crystal  space group  functional  remark  highest optical phonon frequency at Γ [cm^-1]
W2MoPt  R-3m  MACE-MPA-0 (machine-learned potential)  without LO-TO splitting  134
RbCuSe  P63/mmc  PET-MAD-S 1.6 (machine-learned potential)  without LO-TO splitting  182
Sc6As3Sb2Bi  C2/m  SevenNet-0 (machine-learned potential)  without LO-TO splitting  199
Y3Pd2Ga7  R-3m  MACE-MPA-0 (machine-learned potential)  without LO-TO splitting  223